Calculated properties

the reaction Ru(CH2CHCHCH2)(PhEt)* → Ru(PhEt)* + CH2CHCHCH2* on Ru(0001) precovered with 1.3 PhEt per nm², 1.59 nm² cell, PhEt: ethylbenzene
functional: RPBE//rev-vdW-DF2
remark: the barrier may be far too high, as the path may not begin at the reactant's lowest pose; DFT didn't follow the whole path
energy of the transition state relative to the gas-phase reactant: 1.71 eV
energy of the transition state less that on the clean surface, both relative to the gas: 1.25 eV

Te diffusion along the Σ5 (310)[001] symmetric tilt grain boundary in fcc Rh
functional: r2SCAN meta-GGA
remark: this method missed its lab check
segregation energy from its most stable site in bulk Rh (negative if bound): -1.05 eV

Si DB (back bonds: 2 Ge, 1 O) near the HfO2/SiO2/Si0.75Ge0.25(001) interface (Si0.75Ge0.25 pseudomorphic to Si), 0.4 Å into the Si0.75Ge0.25 from interface 4, the lower (001) face of Si0.75Ge0.25 against SiO2, total charge 0, reaction: Si-H + H2S → Si-SH + H2
functional: r2SCAN meta-GGA
remark: one path at one site in one model; the products have a lower arrangement; not checked against measurements
energy of the final state relative to the neutral passivated site alone and H2S in the gas: 0.00 eV

the reaction C2H5* → CH3* + CH2* on Al-terminated D023-ZrAl3(110)
functional: r2SCAN+rVV10//rev-vdW-DF2
remark: not checked against measurements
reaction energy (each species adsorbed separately): -0.35 eV

cubic BAs [F-43m], Te on As's site
functional: r2SCAN meta-GGA
Bader charge of the Te atom (defect charge +1): 0.01 e

oxygen vacancy (V_O) close to the interface between amorphous La2O3 and amorphous HfO2, 5.2 Å from interface 2 in a-HfO2, coordinated by 3 Hf
functional: HSE06 hybrid DFT
remark: one site in one model; this method missed its lab check
isotropic Hf-177 hyperfine coupling of the atom with the most spin (charge state +1): 150.5 MHz

4H-SiC(0001), with one OH on each top Si atom, ordered monolayer of the aminosilane C15H33NSi (O-H* + R-SiMe2(NMe2) → O-SiMe2R* + HNMe2, R = undec-10-enyl)
functional: r2SCAN+rVV10 on rev-vdW-DF2 geometries
remark: not checked against measurements; on the hexagonally stacked one of this polytype's two terraces; a small difference, which magnifies errors; at one density or more, the reference surface relaxed to a lower form
reaction energy per added molecule (on going from 2.04 to 2.44 per nm², negative if favourable): -0.3 eV
reaction energy per added molecule (on going from 2.44 to 3.05 per nm², negative if favourable): -1.2 eV

proton-transfer transition state of the gas-phase ligand exchange InF3 + CH3C(O)OH → In(CH3C(O)O)F2 + HF, on the singlet potential energy surface
functional: ωB97X-D3(BJ)
In-F distance (breaking bond): 2.30 Å
In-F Mayer bond order (breaking bond): 0.28
H-O distance (breaking bond): 1.62 Å
H-O Mayer bond order (breaking bond): 0.08
In-O distance (forming bond): 2.11 Å
In-O Mayer bond order (forming bond): 0.83

the aqueous cleavage of the Si-N bond of Si(NH2)3-N(SiH3)2 (a cluster model of silicon nitride) by H2O2 (keeping its O-O bond), 3 further explicit waters, etchant at 1 mol/L, associative path
functional: r2SCAN-D4/SMD//B3LYP-D4
remark: this method missed its lab check; probably overstates the barrier, as another protonated group would leave first; rough, as its top isn't a saddle; ωB97M-V's Si-N barriers are far below those from measured etch rates
Gibbs energy barrier at 25 °C (largest rise from the reactants or any minimum reached first, even off the path): 76.0 kJ/mol
log10 of the Eyring rate per bond in s⁻¹ (25 °C, 1 mol/L of etchant): -0.5

wurtzite Al0.67Sc0.33N(0001) film sandwiched between Ti-terminated TiN(111) electrodes under short-circuit conditions, 8 cation planes thick, ordered alloy with zigzag chains of the rarer cation, rock-salt TiN strained to fit the film, single domain, with 1/3 O added for each outermost cation at its top interface, polarized away from the top interface, planes counted from the interface that the polarization points away from
functional: r2SCAN+rVV10
remark: not checked against measurements; the electrode is strained by up to 5.6%; an interface reacted
out-of-plane polar cation-anion offset in cation plane 1: 1.01 Å
out-of-plane polar cation-anion offset in cation plane 2: 0.58 Å
out-of-plane polar cation-anion offset in cation plane 3: 0.55 Å
out-of-plane polar cation-anion offset in cation plane 4: 0.57 Å
out-of-plane polar cation-anion offset in cation plane 5: 0.57 Å
out-of-plane polar cation-anion offset in cation plane 6: 0.56 Å

Ir at the coincidence interface of Cu(111) with Ru(0001), one solute atom per 0.72 nm², matched at 13:12 surface cells, rotated by 16.1°, Ru strained by -2.7% and -2.7%
functional: GGA-PBEsol
remark: the same calculation in r2SCAN missed its lab check; an idealized interface, with no sites tried inside the Ru; the conductor would break within itself first
Rice-Wang change in the work of separation per solute atom (negative if embrittling) (solute on the Cu fracture surface): 0.40 eV

bare tetragonal SrTiO3(001), TiO2-ended, ordered monolayer of the amine C10H6F17N (R-NH2 → RNH2*, R = 1H,1H,2H,2H-perfluorodecyl), 2.2 molecules per nm², 2 per cell
functional: BEEF-vdW on rev-vdW-DF2 geometries
remark: this kind of calculation missed its lab check; such changes were mostly too negative
change in work function on coating (the step in the vacuum level, with no band bending): -0.97 eV

reaction MoCl5(g) + 13 SiHCl3(g) → MoSi2(s) + 11 SiCl4(g) + 13/2 H2(g)
functional: ωB97M-V with measured sublimation enthalpies and rev-vdW-DF2's formation energy of the solid
remark: this method missed its lab check
reaction enthalpy at 298 K: -6.37 eV

bare Cu(111), band of the C-C stretch of CH bonded to two C and Ru (the lower in wavenumber of 2 such; one mode per cell) at the reacting site after the step RuCp2 → Ru(C5H5)* + C5H5*, 0.9 nm² cell
functional: GGA-PBEsol
remark: such values missed their lab check in r2SCAN+rVV10; the product may have lower forms
harmonic wavenumber: 1105 cm-1

Si, complex formed by a substitutional indium atom and a substitutional platinum atom, most stable geometry for each charge state
functional: r2SCAN meta-GGA
remark: the spin is unsure
transition level above valence band (0/-1): 0.58 eV
pressure coefficient of the transition level's height above the valence band (0/-1): -5 meV/GPa
pressure coefficient of the transition level's depth below the conduction band (0/-1): -12 meV/GPa

wurtzite AlN [P63mc], Co on Al's site, net spin 3 μB at charge -1 and 2 μB at charge -2
functional: HSE06 hybrid DFT
remark: such values missed their lab check
emission width at 0 K (hole capture at charge -2): 0.54 eV